Crystal	Space group	Case	Functional	Heat of solution of W [eV]	Heat of solution of W at saturation [eV]	Change of volume by one atom of W [Å³]
CsCl-type RuSi	-	dilute solid solution of tungsten	r2SCAN	0.82	0.82	2.4
Ti₈CN₇	Fm3̄m	dilute solid solution of tungsten	r2SCAN	1.12	1.47	1.2
Nb3B2	P4/mbm	dilute W solute	r2SCAN	-0.10	-0.07	-2.2
ZrHf₃N	Cm	dilute solid solution of tungsten	LDA	1.18	1.40	-7.7